{"compound": "Cu₃BrI₂", "space_group": "Imm2", "method": "r²SCAN", "enthalpy of formation [eV per atom]": -0.36}
{"compound": "CdRbCl₂Br", "space_group": "P4/mmm", "system": "+2% uniaxial strain along [001]", "method": "HSE", "CBM effective mass [mₑ]": 0.24}